Calculated properties

At the B2GP-PLYP-D3(BJ)//ωB97X-D3(BJ) level, the gas-phase ion-pair formation e⁻ + CoCp(CO)2 → Co(CO)2⁺ + Cp⁻ + e⁻ (remark: not checked against measurements) shows a thermodynamic energy threshold E_thr at 0 K of 9.74 eV.
At the B2GP-PLYP-D3(BJ)//ωB97X-D3(BJ) level, the H-loss channel forming C2F3⁻ in DEA to gaseous C2HF3 (parent molecule: trifluoroethylene) (remark: not checked against measurements) shows a thermodynamic energy threshold E_thr at 0 K of 2.66 eV.
At the B2GP-PLYP-D3(BJ)//ωB97X-D3(BJ) level, dissociative electron attachment to gas-phase TaCl3(NH2) forming NH2⁻ and TaCl3 (remark: not checked against measurements; a ground state's spin is unsure) shows a thermodynamic energy threshold E_thr at 0 K of 3.46 eV.
According to PBE0-D3(BJ)//ωB97X-D3(BJ), electron-attachment-induced dissociation of gaseous ZnCl into Cl⁻ and a neutral zinc atom (remark: not checked against measurements) has a thermodynamic energy threshold E_thr at 0 K of -1.30 eV.
According to ωB97M-V//ωB97X-D3(BJ), electron-impact dissociative attachment of HfCl2(OH) gas forming HfCl(OH) and Cl⁻ (remark: not checked against measurements; the spin-orbit correction may lower a closed shell slightly too much) has a thermodynamic energy threshold E_thr at 0 K of 1.45 eV.
At the ωB97M-V//ωB97X-D3(BJ) level, the gas-phase ion-pair formation e⁻ + NMe2Pr → CH2NMe2⁺ + C2H5⁻ + e⁻ (parent molecule: N,N-dimethylpropylamine) (remark: not checked against measurements) shows a thermodynamic energy threshold E_thr at 0 K of 9.09 eV.
At the ωB97M-V//ωB97X-D3(BJ) level, dissociative electron attachment to gas-phase RuH2(PF3)2 forming PF3⁻ and RuH2(PF3) (remark: not checked against measurements) shows a thermodynamic energy threshold E_thr at 0 K of 1.98 eV.
According to r2SCAN-D4//ωB97X-D3(BJ), the gas-phase dissociative ionization e⁻ + HSO2 → S(O)H⁺ + O + 2 e⁻ (remark: not checked against measurements) has a thermodynamic energy threshold E_thr at 0 K of 14.27 eV.
According to PBE0-D3(BJ)//ωB97X-D3(BJ), the reaction SiClI(g) + e⁻ → SiCl⁺(g) + I(g) + 2e⁻ (remark: not checked against measurements) has a thermodynamic energy threshold E_thr at 0 K of 10.42 eV.
At the B2GP-PLYP-D3(BJ)//ωB97X-D3(BJ) level, the gas-phase dissociative ionization e⁻ + W(CO)4(N2) → W(CO)4⁺ + N2 + 2 e⁻ (remark: not checked against measurements) shows a thermodynamic energy threshold E_thr at 0 K of 9.41 eV.
According to CCSD(T)//ωB97X-D3(BJ), dissociative ionization of gaseous Ag(CO) to Ag + CO⁺ + 2 e⁻ by electron impact (remark: not checked against measurements) has a thermodynamic energy threshold E_thr at 0 K of 14.01 eV.
At the ωB97M-V//ωB97X-D3(BJ) level, the gas-phase dissociative ionization e⁻ + Te(NH2)(NEtMe) → Te(NH2)⁺ + NEtMe + 2 e⁻ (remark: not checked against measurements; a ground state's spin is unsure) shows a thermodynamic energy threshold E_thr at 0 K of 9.95 eV.
According to CCSD(T)//ωB97X-D3(BJ), the gas-phase dissociative electron attachment e⁻ + GeMe2Et → GeMeEt + CH3⁻ (remark: not checked against measurements) has a thermodynamic energy threshold E_thr at 0 K of 2.01 eV.
According to PBE0-D3(BJ)//ωB97X-D3(BJ), the gas-phase dissociative ionization e⁻ + ZnMe(OH) → ZnMe⁺ + OH + 2 e⁻ (remark: not checked against measurements) has a thermodynamic energy threshold E_thr at 0 K of 11.51 eV.
At the B2GP-PLYP-D3(BJ)//ωB97X-D3(BJ) level, the gas-phase dissociative ionization e⁻ + BBr3(NCMe) → BBr3 + MeCN⁺ + 2 e⁻ (NCMe: acetonitrile) (remark: not checked against measurements) shows a thermodynamic energy threshold E_thr at 0 K of 12.54 eV.
At the B2GP-PLYP-D3(BJ)//ωB97X-D3(BJ) level, the gas-phase dissociative electron attachment e⁻ + CoEt(CO)3 → Co(CO)3⁻ + C2H5 (remark: not checked against measurements; the double hybrid and the other functionals disagree) shows a thermodynamic energy threshold E_thr at 0 K of -1.48 eV.
According to ωB97M-V//ωB97X-D3(BJ), the gas-phase dissociative ionization e⁻ + TiCp(OH)3 → TiCp(OH)2 + OH⁺ + 2 e⁻ (remark: not checked against measurements) has a thermodynamic energy threshold E_thr at 0 K of 16.81 eV.
According to r2SCAN-D4//ωB97X-D3(BJ), the gas-phase ion-pair formation e⁻ + In(OMe) → In⁺ + OCH3⁻ + e⁻ (remark: not checked against measurements) has a thermodynamic energy threshold E_thr at 0 K of 7.80 eV.
At the r2SCAN-D4//ωB97X-D3(BJ) level, the gas-phase dissociative ionization e⁻ + Ru(allyl)2 → Ru(allyl)⁺ + allyl + 2 e⁻ (remark: not checked against measurements; a ground state's spin is unsure) shows a thermodynamic energy threshold E_thr at 0 K of 9.67 eV.
According to ωB97M-V//ωB97X-D3(BJ), the gas-phase dissociative ionization e⁻ + SnCl4(OMe2) → SnCl4 + Me2O⁺ + 2 e⁻ (remark: not checked against measurements) has a thermodynamic energy threshold E_thr at 0 K of 10.13 eV.
At the r2SCAN-D4//ωB97X-D3(BJ) level, the gas-phase ion-pair formation e⁻ + Hf(NMe2)3(OH) → Hf(NMe2)2(OH)⁺ + NMe2⁻ + e⁻ (remark: not checked against measurements) shows a thermodynamic energy threshold E_thr at 0 K of 9.02 eV.
According to PBE0-D3(BJ)//ωB97X-D3(BJ), the electron-induced heterolysis Ru(OAc)2 → Ru(OAc)⁺ + OAc⁻ in the gas phase (remark: not checked against measurements) has a thermodynamic energy threshold E_thr at 0 K of 8.74 eV.
At the CCSD(T)//ωB97X-D3(BJ) level, the reaction AsH(NH2)(g) + e⁻ → As(NH2)⁺(g) + H⁻(g) + e⁻ (remark: not checked against measurements) shows a thermodynamic energy threshold E_thr at 0 K of 9.65 eV.
According to B2GP-PLYP-D3(BJ)//ωB97X-D3(BJ), the reaction GeCl(NH2)2(g) + e⁻ → Ge(NH2)2⁺(g) + Cl(g) + 2e⁻ (remark: not checked against measurements) has a thermodynamic energy threshold E_thr at 0 K of 10.63 eV.
At the r2SCAN-D4//ωB97X-D3(BJ) level, electron-impact dissociative attachment of ZnClBr gas forming ZnBr and Cl⁻ (remark: not checked against measurements) shows a thermodynamic energy threshold E_thr at 0 K of 0.76 eV.
At the ωB97M-V//ωB97X-D3(BJ) level, the gas-phase ion-pair formation e⁻ + AsH2(vinyl) → AsH(vinyl)⁺ + H⁻ + e⁻ (remark: not checked against measurements) shows a thermodynamic energy threshold E_thr at 0 K of 10.26 eV.
According to r2SCAN-D4//ωB97X-D3(BJ), the gas-phase reaction e + BeCl → Cl⁺ + Be + 2e (remark: not checked against measurements) has a thermodynamic energy threshold E_thr at 0 K of 17.37 eV.
According to PBE0-D3(BJ)//ωB97X-D3(BJ), the gas-phase ion-pair formation e⁻ + GeMe → Ge⁺ + CH3⁻ + e⁻ (remark: not checked against measurements) has a thermodynamic energy threshold E_thr at 0 K of 10.49 eV.
At the B2GP-PLYP-D3(BJ)//ωB97X-D3(BJ) level, the gas-phase dissociative ionization e⁻ + InMe3(SMe2) → InMe3 + Me2S⁺ + 2 e⁻ (remark: not checked against measurements) shows a thermodynamic energy threshold E_thr at 0 K of 9.13 eV.
According to r2SCAN-D4//ωB97X-D3(BJ), the gas-phase dissociative electron attachment e⁻ + SiPh(OMe)2 → Si(OMe)2 + Ph⁻ (remark: not checked against measurements) has a thermodynamic energy threshold E_thr at 0 K of 1.35 eV.
At the r2SCAN-D4//ωB97X-D3(BJ) level, the gas-phase dissociative electron attachment e⁻ + Htfac → CH3C(O)CHC(CF2)OH + F⁻ (parent molecule: trifluoroacetylacetone (enol)) (remark: not checked against measurements) shows a thermodynamic energy threshold E_thr at 0 K of 1.42 eV.
According to ωB97M-V//ωB97X-D3(BJ), the gas-phase dissociative ionization e⁻ + ZrCl4(thf) → ZrCl4⁺ + THF + 2 e⁻ (thf: tetrahydrofuran) (remark: not checked against measurements) has a thermodynamic energy threshold E_thr at 0 K of 12.27 eV.